First-principles data

Task: estimate the r²SCAN+U+rVV10 result for Rb3PbCr2Br9 (Cm).
Answer: magnetisation 0.19 T

Q: What does r2SCAN give for V5MoSi2 (P-4m2)?
A: The magnetisation is 0.071 T and the spin polarisation at Fermi level is -32 %.

Q: What does r²SCAN+rVV10 give for RbCuPuTeSe2 (P21/m)?
A: The magnetisation is 0.28 T and the spin polarisation at Fermi level is 86 %.

Task: estimate the r²SCAN+U result for Mn6(P3O10)(P2O7)2 (P21/m).
Answer: magnetisation 0.76 T and spin polarisation at Fermi level 100 %

Q: What does r²SCAN+U give for Li3Mn2Cl8 (C2/m)?
A: The magnetisation is 0.39 T and the spin polarisation at Fermi level is 100 %.

Task: estimate the r²SCAN+rVV10 result for La6CBi2 (Fm-3m).
Answer: magnetisation 0.13 T

Task: estimate the r²SCAN+rVV10 result for Rb2UNp2Te6 (C2/m).
Answer: magnetisation 0.26 T and spin polarisation at Fermi level 100 %

Q: What does r²SCAN+rVV10 give for C10H24CuN4O14 (P-1)?
A: The magnetisation is 0.026 T.

Task: estimate the r²SCAN+rVV10 result for La6RhSb2 (P-62m).
Answer: magnetisation 0.065 T and spin polarisation at Fermi level -24 %

Task: estimate the r2SCAN result for KHgPdF6 (C2).
Answer: magnetisation 0.073 T

Q: What does r²SCAN+rVV10 give for ordered TaTe1.5Se0.5 (P-6m2)?
A: The magnetisation is 0.11 T and the spin polarisation at Fermi level is -21 %.

Task: estimate the r2SCAN result for ScMnPdPt (F-43m).
Answer: magnetisation 0.82 T and spin polarisation at Fermi level -7 %

Q: What does r²SCAN+U give for CrWO4 (Pc)?
A: The magnetisation is 0.73 T.

Q: What does r2SCAN give for Ba2Pt3RuO12 (R-3m)?
A: The magnetisation is 0.082 T and the spin polarisation at Fermi level is 44 %.

Q: What does r2SCAN give for Ba2CaSbO6 (R-3)?
A: The magnetisation is 0.076 T and the spin polarisation at Fermi level is -100 %.

Q: What does r²SCAN+U give for RbLi2CeI6 (R3)?
A: The magnetisation is 0.029 T.

Q: What does r²SCAN+U give for NaTl2CeBr6 (P21/c)?
A: The magnetisation is 0.034 T.

Task: estimate the r2SCAN result for Fe2Al (P-3m1).
Answer: magnetisation 1.51 T and spin polarisation at Fermi level -16 %

Task: estimate the r2SCAN result for Sc4CP (C2/c).
Answer: magnetisation 0.073 T and spin polarisation at Fermi level 26 %

Q: What does r²SCAN+U give for SrLa2Mn3O9 (P-3c1)?
A: The magnetisation is 0.73 T and the spin polarisation at Fermi level is 100 %.

Task: estimate the r²SCAN+rVV10 result for C9H13EuN4O9 (P-1).
Answer: magnetisation 0.22 T and spin polarisation at Fermi level 64 %

Q: What does r²SCAN+U give for Li3CrO4 (P212121)?
A: The magnetisation is 0.14 T.

Q: What does r2SCAN give for LaTaSn (P4/nmm)?
A: The magnetisation is 0.091 T and the spin polarisation at Fermi level is 38 %.

Task: estimate the r2SCAN result for Gd3Co2Ge3 (Cmcm).
Answer: magnetisation 1.42 T and spin polarisation at Fermi level 7 %

Task: estimate the r2SCAN result for LaAl2AmO6 (Imm2).
Answer: magnetisation 0.65 T

Q: What does r²SCAN+U+rVV10 give for RbIn2TiI6 (P1)?
A: The magnetisation is 0.028 T.

Q: What does r2SCAN give for MoFeNi (C2/m)?
A: The magnetisation is 0.66 T and the spin polarisation at Fermi level is -25 %.

Q: What does r2SCAN give for ZrFe10Si2 (Immm)?
A: The magnetisation is 1.69 T and the spin polarisation at Fermi level is -19 %.

Task: estimate the r²SCAN+U result for CuCr2PuO8 (Cmmm).
Answer: magnetisation 0.45 T and spin polarisation at Fermi level 100 %

Task: estimate the r2SCAN result for Ru4PtGa5 (P4/mmm).
Answer: magnetisation 0.030 T and spin polarisation at Fermi level -13 %

Task: estimate the r2SCAN result for Y2CuSi2 (C2/m).
Answer: magnetisation 0.091 T and spin polarisation at Fermi level -40 %

Q: What does r2SCAN give for ZnCrTeO6 (P-31c)?
A: The magnetisation is 0.24 T.